Simulation summary

tetragonal In5AgNi3 (space group I-4m2), lattice parameters set to Au3AgIn5 values / GGA-PBEsol / calculated band-gap energy: 0.00 eV
monoclinic Zr5TeS3 (space group Cm) / GGA-PBEsol / calculated band-gap energy: 0.00 eV